Simulation summary

## orthorhombic MoGe2, (001) slab
RPBE results
surface energy γ: 1.36 J m⁻²

## HfY2O5 [Cmcm], (023) slab
r2SCAN meta-GGA results
surface energy γ: 1.14 J m⁻²